Calculated properties

PBEsol gives ScTiAu2 [Pmm2] (3 + 3 superlattice) a magnetic moment of 0.18 μB per atom.

PBEsol predicts that monoclinic AlGa [C2/m, No. 12] (SL with (m, n) = (2, 2)) (remark: doubtful: it relaxed to a cell whose proportions differ from the given one's by over 8%) has an average volume per atom of 17.5 Å³/atom.

PBEsol gives tetragonal Fe4Ni2AlGa [P-4m2, No. 115] (SL with (m, n) = (1, 1)) a ρ of 8.004 g/cm3, a mean NN distance of 2.451 Å, a lattice constant a of 4.005 Å, a lattice parameter c of 5.658 Å, an average distance from Ga to its 8 nearest neighbors of 2.453 Å and an average distance from Al to its 8 nearest neighbors of 2.451 Å.

PBEsol predicts that hexagonal Ir2SnGe [P-6m2, No. 187] (SL with (m, n) = (3, 3)) has a D(E) averaged from about 0.4 eV below to about 0.4 eV above EF of 0.396 states/eV per atom.